Simulation summary

decomposition step of surface-bound cyclic C(O)CCHCH2CCHCHCH2 to cyclic CCCH2CHCHCCH2CH plus adsorbed O on Rh(211) by r²SCAN+rVV10//rev-vdW-DF2 (remark: the same calculation in rev-vdW-DF2 missed its lab check; the slab's lower magnetic state isn't used) -> transition-state energy relative to the adsorbed reactant 0.83 eV
TMIn adsorbed on the clean Cu(111) surface, molecular adsorption, coverage 1.14 nm⁻² by rev-vdW-DF2 (remark: at best metastable, as a reacted form is lower in r2SCAN+rVV10) -> length of the shortest adsorbate-to-surface In-Cu bond 2.88 Å